Calculated properties

According to r2SCAN, a Zn atom (neighbours O at 1.94, 1.98, 2.00 and 2.05 Å; H at 1.77 Å; nearest metal Zn at 2.71 Å; 1.77 Å from the defect) at interstitial H (charge 0; as H on metal; nearest metals Zn at 1.8 Å, Zn at 1.8 Å, Zn at 1.9 Å, Zn at 2.8 Å and In at 3.2 Å) in amorphous In-Zn-O with In:Zn = 1:2 (remark: a learned potential made the glass; this form is never the stable one in HSE06) has a spin-up minus spin-down s-electron count in the atomic PAW sphere of -0.006 electrons, a p-projected spin density integrated over the atomic PAW sphere of -0.003 electrons and a d-orbital spin population in the atom's PAW sphere of 0.067 electrons. At the r2SCAN level, a Ga atom (neighbours O at 1.83, 1.83 and 1.85 Å; nearest metal Zn at 3.03 Å; 1.85 Å from the defect) with the most spin in its sphere at an O vacancy (charge +1; the missing O was bonded to 1 In, 1 Ga and 1 Zn; nearest metals Ga at 1.9 Å, Zn at 2.3 Å, In at 2.5 Å, Zn at 3.2 Å and In at 3.4 Å) in amorphous InGaZnO4 (remark: a learned potential made the glass; it may ionize in a larger cell; this form is never the stable one in HSE06) shows a spin-up minus spin-down s-electron count in the atomic PAW sphere of 0.095 electrons, a p-projected spin density integrated over the atomic PAW sphere of 0.094 electrons and a d-orbital spin population in the atom's PAW sphere of 0.006 electrons. According to HSE06 on r2SCAN geometries, a Zn atom (neighbours O at 1.90, 1.99 and 2.06 Å; nearest metal Zn at 2.73 Å; 1.7 Å from the defect) with the most spin in its sphere at an O vacancy (charge +1; the missing O was bonded to 1 Ga and 2 Zn; nearest metals Zn at 1.7 Å, Zn at 1.8 Å, Ga at 2.5 Å, Zn at 2.7 Å and Zn at 2.8 Å) in amorphous Ga-Zn-O with Ga:Zn = 1:5 (remark: a learned potential made the glass; this form is never the stable one in HSE06) has a spin-up minus spin-down s-electron count in the atomic PAW sphere of 0.077 electrons, a p-projected spin density integrated over the atomic PAW sphere of 0.068 electrons and a d-orbital spin population in the atom's PAW sphere of 0.003 electrons. According to HSE06 on r2SCAN geometries, an In atom (neighbours O at 2.08, 2.09, 2.11, 2.16 and 2.17 Å; nearest metal Ga at 3.10 Å; 4.34 Å from the defect) at an O vacancy (charge +1; the missing O was bonded to 2 In and 1 Ga; nearest metals Ga at 1.8 Å, In at 2.5 Å, In at 2.5 Å, Zn at 2.9 Å and Ga at 3.0 Å) in a-In–Ga–Zn–O with cation ratio In:Ga:Zn = 2:3:1 (remark: a learned potential made the glass; it may ionize in a larger cell; this form is never the stable one in HSE06) has a spin-up minus spin-down s-electron count in the atomic PAW sphere of 0.004 electrons, a p-projected spin density integrated over the atomic PAW sphere of 0.001 electrons and a d-orbital spin population in the atom's PAW sphere of 0.000 electrons. According to LAK on r2SCAN geometries, an In atom (neighbours O at 2.10, 2.10, 2.19, 2.20, 2.23 and 2.31 Å; nearest metal Ga at 3.04 Å; 4.02 Å from the defect) at an O vacancy (charge +1; the missing O was bonded to 2 Ga and 1 Zn; nearest metals Ga at 1.6 Å, Ga at 1.9 Å, Zn at 2.1 Å, Zn at 3.0 Å and In at 3.2 Å) in a-In–Ga–Zn–O with cation ratio In:Ga:Zn = 2:1:2 (remark: a learned potential made the glass; this form is never the stable one in HSE06) has a spin-up minus spin-down s-electron count in the atomic PAW sphere of 0.001 electrons, a p-projected spin density integrated over the atomic PAW sphere of 0.000 electrons and a d-orbital spin population in the atom's PAW sphere of 0.000 electrons. According to HSE06 on r2SCAN geometries, a Ga atom (neighbours O at 1.86, 1.86, 1.88 and 1.89 Å; nearest metal Ga at 2.94 Å; 4.07 Å from the defect) at an O vacancy holding two H (charge +1; as one H on metal and a hydroxyl; the missing O was bonded to 3 Ga; nearest metals Ga at 1.8 Å, Ga at 1.9 Å, Ga at 2.3 Å, Zn at 2.8 Å and Ga at 3.0 Å) in amorphous Ga-Zn-O with Ga:Zn = 5:1 (remark: a learned potential made the glass; this form is never the stable one in HSE06) has a spin-up minus spin-down s-electron count in the atomic PAW sphere of 0.002 electrons, a p-projected spin density integrated over the atomic PAW sphere of 0.000 electrons and a d-orbital spin population in the atom's PAW sphere of 0.000 electrons. According to HSE06 on r2SCAN geometries, an In atom (neighbours O at 2.06, 2.13, 2.19, 2.26 and 2.34 Å; nearest metal In at 3.04 Å; 2.49 Å from the defect) at an O vacancy (charge +1; the missing O was bonded to 4 In; nearest metals In at 1.9 Å, In at 2.3 Å, In at 2.5 Å, In at 2.7 Å and In at 3.6 Å) in amorphous In-Ga-Zn oxide (In:Ga:Zn = 2:1:1) (remark: a learned potential made the glass; this form is never the stable one in HSE06) has a spin-up minus spin-down s-electron count in the atomic PAW sphere of 0.006 electrons, a p-projected spin density integrated over the atomic PAW sphere of 0.005 electrons and a d-orbital spin population in the atom's PAW sphere of 0.003 electrons. At the LAK on r2SCAN geometries level, an In atom (neighbours O at 2.04, 2.09, 2.18, 2.18 and 2.42 Å; nearest metal Ga at 3.04 Å; 5.27 Å from the defect) at an O vacancy holding one H (charge 0; as H on metal; the missing O was bonded to 2 In, 1 Ga and 1 Zn; nearest metals In at 1.9 Å, Zn at 2.0 Å, Ga at 2.6 Å, In at 2.6 Å and Zn at 3.0 Å) in a-In–Ga–Zn–O with cation ratio In:Ga:Zn = 1:3:6 (remark: a learned potential made the glass; this form is never the stable one in HSE06) shows a spin-up minus spin-down s-electron count in the atomic PAW sphere of 0.003 electrons, a p-projected spin density integrated over the atomic PAW sphere of 0.004 electrons and a d-orbital spin population in the atom's PAW sphere of 0.007 electrons. At the HSE06 on r2SCAN geometries level, an H atom (neighbours Ga at 1.60 Å (which has 3 O), Zn at 2.03 Å (4 O); nearest O at 2.52 and 2.71 Å) at an O vacancy holding one H (charge 0; as H on metal; the missing O was bonded to 2 Ga and 1 Zn; nearest metals Zn at 1.9 Å, Ga at 1.9 Å, Ga at 2.3 Å, Zn at 3.3 Å and Ga at 3.3 Å) in amorphous Ga-Zn-O with Ga:Zn = 1:1 (remark: a learned potential made the glass; this form is never the stable one in HSE06) shows a spin-up minus spin-down s-electron count in the atomic PAW sphere of 0.002 electrons. At the HSE06 on r2SCAN geometries level, an O atom (neighbours Zn at 1.90 Å (which has 3 O), Zn at 1.95 Å (4 O), In at 2.08 Å (5 O); 2.34 Å from the defect) at interstitial H (charge 0; as H on metal; nearest metals Zn at 1.7 Å, Zn at 1.9 Å, In at 2.1 Å, In at 2.7 Å and Zn at 3.1 Å) in amorphous In-Zn-O with In:Zn = 1:3 (remark: a learned potential made the glass; the structure isn't a minimum in HSE06; this form is never the stable one in HSE06) shows a spin-up minus spin-down s-electron count in the atomic PAW sphere of 0.004 electrons and a p-projected spin density integrated over the atomic PAW sphere of 0.098 electrons. According to HSE06 on r2SCAN geometries, an H atom (neighbours In at 1.86 Å (which has 4 O), Zn at 1.87 Å (3 O), Ga at 2.19 Å (3 O); nearest O at 2.68 and 2.73 Å) at an O vacancy holding one H (charge 0; as H on metal; the missing O was bonded to 2 In and 1 Ga; nearest metals Zn at 1.7 Å, Ga at 1.9 Å, In at 2.4 Å, In at 2.5 Å and In at 3.8 Å) in a-In–Ga–Zn–O with cation ratio In:Ga:Zn = 1:2:1 (remark: a learned potential made the glass; it may ionize in a larger cell; this form is never the stable one in HSE06) has a spin-up minus spin-down s-electron count in the atomic PAW sphere of 0.009 electrons. According to LAK on r2SCAN geometries, an O atom (neighbours Ga at 1.78 Å (which has 3 O), Zn at 2.00 Å (4 O), In at 2.11 Å (5 O); 2.96 Å from the defect) at an O vacancy (charge +1; the missing O was bonded to 1 In, 1 Ga and 2 Zn; nearest metals Ga at 1.9 Å, Zn at 2.0 Å, Zn at 2.4 Å, In at 2.6 Å and In at 3.4 Å) in amorphous In-Ga-Zn oxide (In:Ga:Zn = 3:1:2) (remark: a learned potential made the glass; this form is never the stable one in HSE06) has a spin-up minus spin-down s-electron count in the atomic PAW sphere of 0.006 electrons and a p-projected spin density integrated over the atomic PAW sphere of 0.081 electrons. According to r2SCAN, an H atom (neighbours Ga at 1.64 Å (which has 4 O), Zn at 2.02 Å (3 O); nearest O at 2.68 and 2.77 Å) at an O vacancy holding one H (charge 0; as H on metal; the missing O was bonded to 2 Ga and 1 Zn; nearest metals Ga at 1.7 Å, Zn at 2.0 Å, Ga at 2.8 Å, Ga at 3.3 Å and Ga at 3.3 Å) in a-In–Ga–Zn–O with cation ratio In:Ga:Zn = 1:3:2 (remark: a learned potential made the glass; it may ionize in a larger cell; this form is never the stable one in HSE06) has a spin-up minus spin-down s-electron count in the atomic PAW sphere of 0.002 electrons. According to HSE06 on r2SCAN geometries, an O atom (neighbours Ga at 1.82 Å (which has 4 O), Ga at 1.85 Å (4 O), Zn at 2.05 Å (5 O); 2.32 Å from the defect) at interstitial H (charge 0; as H on metal; nearest metals Zn at 1.7 Å, Ga at 2.1 Å, Ga at 2.6 Å, Ga at 2.7 Å and Ga at 3.1 Å) in amorphous In-Ga-Zn oxide (In:Ga:Zn = 1:4:1) (remark: a learned potential made the glass; this form is never the stable one in HSE06) has a spin-up minus spin-down s-electron count in the atomic PAW sphere of 0.005 electrons and a p-projected spin density integrated over the atomic PAW sphere of 0.077 electrons. At the HSE06 on r2SCAN geometries level, a Zn atom (neighbours O at 1.86, 1.99, 2.00 and 2.03 Å; H at 1.80 Å; nearest metal Zn at 3.00 Å; 1.8 Å from the defect) at an O vacancy holding two H (charge +1; as two H on metals; the missing O was bonded to 3 In and 1 Zn; nearest metals In at 2.2 Å, In at 2.2 Å, In at 2.5 Å, Zn at 2.6 Å and In at 3.3 Å) in amorphous In-Zn-O with In:Zn = 2:1 (remark: a learned potential made the glass; the structure isn't a minimum in HSE06; this form is never the stable one in HSE06) shows a spin-up minus spin-down s-electron count in the atomic PAW sphere of -0.015 electrons, a p-projected spin density integrated over the atomic PAW sphere of -0.005 electrons and a d-orbital spin population in the atom's PAW sphere of 0.080 electrons. At the HSE06 on r2SCAN geometries level, an In atom (neighbours O at 2.09, 2.10, 2.10, 2.18 and 2.24 Å; nearest metal Ga at 3.06 Å; 2.33 Å from the defect) at an O vacancy (charge +1; the missing O was bonded to 3 In; nearest metals In at 1.9 Å, In at 2.1 Å, In at 2.3 Å, In at 3.4 Å and In at 3.4 Å) in amorphous In-Ga-O with In:Ga = 2:1 (remark: a learned potential made the glass; this form is never the stable one in HSE06) shows a spin-up minus spin-down s-electron count in the atomic PAW sphere of 0.003 electrons, a p-projected spin density integrated over the atomic PAW sphere of 0.000 electrons and a d-orbital spin population in the atom's PAW sphere of 0.001 electrons. At the r2SCAN level, an O atom (neighbours Ga at 1.93 Å (which has 5 O), In at 2.04 Å (5 O), In at 2.05 Å (5 O); 2.11 Å from the defect) at an O vacancy (charge +1; the missing O was bonded to 3 In; nearest metals In at 2.0 Å, In at 2.1 Å, In at 2.5 Å, Ga at 3.4 Å and In at 3.4 Å) in amorphous In-Ga-O with In:Ga = 1:1 (remark: a learned potential made the glass; this form is never the stable one in HSE06) shows a spin-up minus spin-down s-electron count in the atomic PAW sphere of 0.005 electrons and a p-projected spin density integrated over the atomic PAW sphere of 0.041 electrons. According to r2SCAN, an O atom (neighbours Ga at 1.88 Å (which has 4 O), Ga at 1.91 Å (4 O), In at 2.13 Å (4 O); 3.24 Å from the defect) at an O vacancy (charge +1; the missing O was bonded to 3 In and 1 Ga; nearest metals In at 1.6 Å, Ga at 2.0 Å, In at 2.5 Å, In at 2.7 Å and Zn at 3.3 Å) in a-In–Ga–Zn–O with cation ratio In:Ga:Zn = 3:2:1 (remark: a learned potential made the glass; it may ionize in a larger cell; this form is never the stable one in HSE06) has a spin-up minus spin-down s-electron count in the atomic PAW sphere of 0.005 electrons and a p-projected spin density integrated over the atomic PAW sphere of 0.015 electrons. According to HSE06 on r2SCAN geometries, an O atom (neighbours Ga at 1.81 Å (which has 4 O), Ga at 1.85 Å (4 O), Ga at 2.01 Å (4 O); 2.73 Å from the defect) at an O vacancy (charge +1; the missing O was bonded to 3 Ga; nearest metals Ga at 1.7 Å, Ga at 1.9 Å, Ga at 2.5 Å, Ga at 3.0 Å and Ga at 3.5 Å) in amorphous Ga2O3 (remark: a learned potential made the glass; this form is never the stable one in HSE06) has a spin-up minus spin-down s-electron count in the atomic PAW sphere of 0.005 electrons and a p-projected spin density integrated over the atomic PAW sphere of 0.051 electrons. At the r2SCAN level, an In atom (neighbours O at 2.10, 2.14, 2.16, 2.20, 2.38 and 2.47 Å; nearest metal In at 3.17 Å; 4.55 Å from the defect) at an O vacancy (charge +1; the missing O was bonded to 1 In and 2 Ga; nearest metals Ga at 1.7 Å, In at 2.1 Å, Ga at 2.4 Å, Ga at 2.7 Å and Ga at 3.5 Å) in amorphous In-Ga-O with In:Ga = 3:1 (remark: a learned potential made the glass; this form is never the stable one in HSE06) shows a spin-up minus spin-down s-electron count in the atomic PAW sphere of 0.003 electrons, a p-projected spin density integrated over the atomic PAW sphere of 0.001 electrons and a d-orbital spin population in the atom's PAW sphere of 0.001 electrons. At the LAK on r2SCAN geometries level, an In atom (neighbours O at 2.09, 2.10, 2.14, 2.20 and 2.57 Å; nearest metal Zn at 2.95 Å; 2.24 Å from the defect) at an O vacancy (charge +1; the missing O was bonded to 3 In; nearest metals In at 2.0 Å, In at 2.0 Å, In at 2.2 Å, Zn at 3.2 Å and Zn at 3.2 Å) in amorphous In-Zn-O with In:Zn = 1:5 (remark: a learned potential made the glass; it may ionize in a larger cell; this form is never the stable one in HSE06) shows a spin-up minus spin-down s-electron count in the atomic PAW sphere of 0.013 electrons, a p-projected spin density integrated over the atomic PAW sphere of 0.022 electrons and a d-orbital spin population in the atom's PAW sphere of 0.009 electrons. At the r2SCAN level, an O atom (neighbours Zn at 1.95 Å (which has 5 O), Zn at 1.98 Å (4 O), In at 2.13 Å (4 O), Zn at 2.13 Å (4 O); 3.34 Å from the defect) at an O vacancy (charge +1; the missing O was bonded to 2 In and 2 Zn; nearest metals Zn at 1.9 Å, In at 2.0 Å, In at 2.5 Å, Zn at 3.0 Å and Ga at 3.4 Å) in a-In–Ga–Zn–O with cation ratio In:Ga:Zn = 1:1:2 (remark: a learned potential made the glass; this form is never the stable one in HSE06) shows a spin-up minus spin-down s-electron count in the atomic PAW sphere of 0.005 electrons and a p-projected spin density integrated over the atomic PAW sphere of 0.066 electrons. According to HSE06 on r2SCAN geometries, an O atom (neighbours Zn at 1.95 Å (which has 4 O), Zn at 1.97 Å (5 O), Zn at 1.98 Å (4 O); H at 2.20 Å; 2.2 Å from the defect) with the most spin in its sphere at interstitial H (charge 0; as H on metal; nearest metals Zn at 1.6 Å, Zn at 1.7 Å, Ga at 2.6 Å, Zn at 2.7 Å and Zn at 2.9 Å) in amorphous Ga-Zn oxide (Ga:Zn = 1:2) (remark: a learned potential made the glass; the structure isn't a minimum in HSE06; this form is never the stable one in HSE06) has a spin-up minus spin-down s-electron count in the atomic PAW sphere of 0.009 electrons and a p-projected spin density integrated over the atomic PAW sphere of 0.272 electrons. At the r2SCAN level, an O atom (neighbours Zn at 1.96 Å (which has 3 O), In at 2.10 Å (6 O), Zn at 2.10 Å (5 O), In at 2.21 Å (5 O); 3.01 Å from the defect) at an O vacancy (charge +1; the missing O was bonded to 2 In and 2 Zn; nearest metals Zn at 1.7 Å, In at 2.1 Å, In at 2.2 Å, Zn at 2.9 Å and Zn at 3.4 Å) in a-In–Ga–Zn–O with cation ratio In:Ga:Zn = 5:1:3 (remark: a learned potential made the glass; the structure isn't a minimum in HSE06; it may ionize in a larger cell; this form is never the stable one in HSE06) shows a spin-up minus spin-down s-electron count in the atomic PAW sphere of 0.005 electrons and a p-projected spin density integrated over the atomic PAW sphere of 0.037 electrons. According to r2SCAN, a Ga atom (neighbours O at 1.87, 1.87 and 1.87 Å; nearest metal Ga at 2.75 Å; 4.92 Å from the defect) with the most spin in its sphere at an O vacancy (charge +1; the missing O was bonded to 3 Ga; nearest metals Ga at 1.5 Å, Ga at 2.2 Å, Ga at 2.6 Å, Zn at 3.3 Å and Ga at 3.3 Å) in amorphous Ga-Zn-O with Ga:Zn = 2:1 (remark: a learned potential made the glass; this form is never the stable one in HSE06) has a spin-up minus spin-down s-electron count in the atomic PAW sphere of 0.081 electrons, a p-projected spin density integrated over the atomic PAW sphere of 0.095 electrons and a d-orbital spin population in the atom's PAW sphere of 0.011 electrons.